DFT results

MgGaCH (space group #123) (with the lattice vectors of MgAlCH) was studied in DFT (PBEsol), where its nearest-neighbor distance averaged over all atoms equals 2.137 Å and its Ga-site bond length averaged over the 6 nearest neighbours equals 2.145 Å.

Within revPBE, an isolated sheet of NbTe4W (uniaxially strained by +2% along a shortest lattice vector) (remark: doubtful: the average over energy may be far from the value at the Fermi level itself, and can even change the other way) is found to have an electronic density of states near the Fermi level (within about 0.2 eV) of 0.651 states/eV per atom.

Within DFT (PBEsol), TiSiO4 (space group P2) (-3% uniaxial strain along [001]) is found to have a strain energy of 1.776 meV atom⁻¹ and a uniaxial tensile stress (negative in compression) of -1.161 GPa.

Within HSE06 hybrid DFT, Al2As3Ga2Sb (space group #38) (uniaxial [010] strain of +1.5%, laterally clamped) is found to have a computed band gap of 1.1 eV.

Within DFT (PBE), MoN2W (space group #156) (+3.6% [11-20]/[1-100] shear strain) is found to have a nearest-neighbor distance averaged over all atoms of 2.152 Å, a minimum first-shell coordination distance d_min of W of 2.124 Å and a d_max from W to its first coordination shell of 2.263 Å.

C4Nb2TaTi (space group #10) was studied in PET-OMat-S (machine-learned potential), where its polycrystalline shear modulus in the Voigt-Reuss-Hill approximation equals 171.0 GPa, its Young's modulus (Voigt–Reuss–Hill average) equals 427.4 GPa, its Poisson's ratio (Voigt–Reuss–Hill average) equals 0.249, its polycrystalline longitudinal elastic wave velocity vl equals 7.694 km s⁻¹, its transverse acoustic velocity vT in polycrystalline form equals 4.445 km s⁻¹ and its ΘD (elastic) equals 658.7 K.

An isolated sheet of molybdenum(IV) selenide (-0.5% equibiaxial in-plane strain) was studied in HSE06@PBE, where its CBM depth below vacuum equals 3.4 eV.

WSeTe (space group P63mc) (+2% uniaxial strain along [11-20]) was studied in PBE+D3(BJ) (remark: without LO-TO splitting), where its ω_max(Γ) equals 277 cm⁻¹.